| Compound | Symmetry | System | Method | Remark | Seebeck coefficient at 600 K (doping 1e+18 per cm³) [μV/K] | Seebeck coefficient at 600 K (doping 1e+19 per cm³) [μV/K] | Seebeck coefficient at 600 K (doping 1e+20 per cm³) [μV/K] | Seebeck coefficient at 600 K (doping 1e+21 per cm³) [μV/K] |
|---|---|---|---|---|---|---|---|---|
| Bi2Te3-type In$_{2}$Te$_{3}$ | - | mobile electrons | HSE06 + spin-orbit coupling | - | 10 | 10 | 9 | -10 |
| rhombohedral B$_{2}$BiO$_{6}$Y | R$\bar{3}$, #148 | mobile holes (h⁺) | r2SCAN + spin-orbit coupling | - | 807 | 608 | 410 | 213 |
| HgCd3S4 | P-43m | holes | r2SCAN + spin-orbit coupling | The undoped crystal's own electrons and holes change the coefficient by 10 μV/K or more up to 10¹⁸ per cm³ at 900 K, and the second set's often at heavier doping and lower temperature too. Those values hang on the gap, and on giving electrons and holes the same relaxation time. r2SCAN usually makes a gap too narrow. HSE06 gives these bands a gap of 1.65 eV | 686 | 488 | 292 | 119 |
| K2ThF6 | P-62m | electrons | HSE06 + spin-orbit coupling | - | -602 | -404 | -214 | -60 |